Calculated properties

GaAl7N8 [Cm, monoclinic], point defect Cl(N), chemically ordered alloy, 4b position with a first shell of 3 Al and 1 Ga at a mean radius of 1.90 Å / r²SCAN / chlorine Bader net charge at a total defect charge of +2 -0.92 e / chlorine Bader net charge at a total defect charge of +1 -0.95 e / chlorine Bader net charge at a total defect charge of 0 -0.93 e
CaF2 [Fm-3m], Cl on F's site / r²SCAN / chlorine Bader net charge at a total defect charge of +4 1.27 e / chlorine Bader net charge at a total defect charge of +2 0.31 e / chlorine Bader net charge at a total defect charge of +1 -0.24 e / chlorine Bader net charge at a total defect charge of 0 -0.74 e
wurtzite CdSe [P63mc, hexagonal], point defect Cl(Se) / r²SCAN+rVV10 / chlorine Bader net charge at a total defect charge of +1 -0.66 e
zinc-blende InSb, point defect Cl(i) / r²SCAN+rVV10 / chlorine Bader net charge at a total defect charge of +1 -0.68 e
2H-MoSe2, point defect Cl(Se) / r²SCAN+rVV10 / chlorine Bader net charge at a total defect charge of +1 -0.55 e / chlorine Bader net charge at a total defect charge of 0 -0.58 e / chlorine Bader net charge at a total defect charge of -1 -0.62 e
MgAl2O4 spinel [Fd-3m, cubic], point defect Cl(i) / r²SCAN (remark: the guest may have taken a host atom's site) / chlorine Bader net charge at a total defect charge of 0 -0.91 e / chlorine Bader net charge at a total defect charge of -1 -0.92 e
cubic Sc2O3 [Ia-3, cubic], point defect Cl(O) / r²SCAN / chlorine Bader net charge at a total defect charge of +1 -0.73 e / chlorine Bader net charge at a total defect charge of 0 -0.74 e / chlorine Bader net charge at a total defect charge of -1 -0.75 e
3R-MoS2 [R3m], interstitial Cl / r²SCAN+rVV10 / chlorine Bader net charge at a total defect charge of +1 -0.20 e / chlorine Bader net charge at a total defect charge of -1 -0.42 e
Cl in place of N in the a-HfO2 stack between TiN(001) electrodes, with an added 5.2 O/nm², outermost electrode layer at interface 1, site coordinated by 1 Hf + 5 Ti, 8.6×10¹³ cm⁻² / HSE (remark: one site in one model; includes another atom's leaving its site) / atoms-in-molecules (AIM) net charge on the chlorine atom -0.76 e
CuAu-ordered GaAlAs2 [P-4m2, tetragonal], point defect Cl(As), chemically ordered alloy / r²SCAN / chlorine Bader net charge at a total defect charge of +2 -0.88 e / chlorine Bader net charge at a total defect charge of 0 -0.94 e / chlorine Bader net charge at a total defect charge of -1 -0.95 e
monoclinic As2Se3 [P21/c], interstitial Cl / r²SCAN+rVV10 / chlorine Bader net charge at a total defect charge of +1 -0.45 e / chlorine Bader net charge at a total defect charge of -1 -0.59 e
rhombohedral LiNbO3 [R3c, rhombohedral], point defect Cl(i) / r²SCAN / chlorine Bader net charge at a total defect charge of -1 -0.65 e
Ge4Se3S [P-1, triclinic], point defect Cl(i), chemically ordered alloy / r²SCAN+rVV10 / chlorine Bader net charge at a total defect charge of +1 -0.59 e / chlorine Bader net charge at a total defect charge of -1 -0.63 e
zinc-blende InP [F-43m], Cl on P's site / r²SCAN+rVV10 / chlorine Bader net charge at a total defect charge of +2 -0.69 e / chlorine Bader net charge at a total defect charge of 0 -0.73 e
α-Al2O3 [R-3c, rhombohedral], point defect Cl(i) / r²SCAN (remark: this charge state isn't settled) / chlorine Bader net charge at a total defect charge of +5 1.99 e
C40 MoSi2, point defect Cl(Si) / r²SCAN (remark: may be far off, from a poor partition) / chlorine Bader net charge at a total defect charge of -1 -0.77 e / chlorine Bader net charge at a total defect charge of -3 -0.81 e
α-AlF3, point defect Cl(i) / r²SCAN / chlorine Bader net charge at a total defect charge of +2 0.90 e / chlorine Bader net charge at a total defect charge of +1 0.42 e / chlorine Bader net charge at a total defect charge of 0 -0.08 e